We ran DFT-PBE on N3 Nb2 Zr2 (No. 139) (ε = +3.6% along [110], all other strain components zero) and found that its calculated energy gap is 0.0 eV.
When Cd1 Co3 N1 (No. 221) (non-spin-polarized) is calculated with DFT-PBEsol, the calculated energy gap is 0.0 eV.
We ran revTPSS on Al1 C1 Cr1 (No. 166) and found that its calculated energy gap is 0.0 eV.
We ran hybrid DFT (HSE06) on Cd1 Hg1 Se1 Te1 (No. 156) (uniaxial [0001] strain of -1.5%) and found that its calculated energy gap is 0.3 eV.
When W3MoO12 (I4mm) (-0.8% uniaxial strain along [110]) is calculated with DFT-PBEsol, the calculated energy gap is 0.3 eV.
We ran DFT (r2SCAN) on MgGaAlSe4 (I-4) (at 4 GPa) and found that its calculated energy gap is 3.0 eV.
We ran DFT (LDA) on silicon(IV) selenide (No. 164) and found that its calculated energy gap is 0.2 eV. Measurements on SiSe2 (phase not stated) find a band gap of 2.4 eV.
We ran hybrid DFT (HSE06) on Ba2 Ca1 O9 Zr3 (No. 164) and found that its calculated energy gap is 4.7 eV.
We ran DFT (r2SCAN) on C5 Nb2 Ta1 W3 (No. 8) ((010) biaxial strain, ε = -1%) and found that its calculated energy gap is 0.0 eV.
We ran DFT (r2SCAN) on In8SeSTe6 (Cmm2) and found that its calculated energy gap is 0.2 eV.
When rutile hafnium dioxide (No. 136) (ε = +3.6% along [100], all other strain components zero) is calculated with WC, the calculated energy gap is 3.8 eV. Measurements on unstrained HfO2 (phase not stated) find a band gap of 6.0 eV.
When P1 Sb1 Sc1 Ta1 (No. 187) (uniaxial [1-100] strain of +1.2%) is calculated with DFT-PBEsol, the calculated energy gap is 0.0 eV.
When O6 Si2 Sn1 (No. 21) ((001) biaxial strain, ε = +1.6%) is calculated with PBE+D3, the calculated energy gap is 3.4 eV.
When SrSnO3 (P4/mbm) is calculated with DFT (LDA), the calculated energy gap is 1.9 eV. When SrSnO3 (Pnma) is measured, the band gap is 3.93 eV.
We ran PBE+D3(BJ) on Mo4 S1 Se7 (No. 6) (uniaxial [100] strain of -2.4%) and found that its calculated energy gap is 0.7 eV.
We ran hybrid DFT (HSE06) on O8 Ti3 Zr1 (No. 21) and found that its calculated energy gap is 3.8 eV.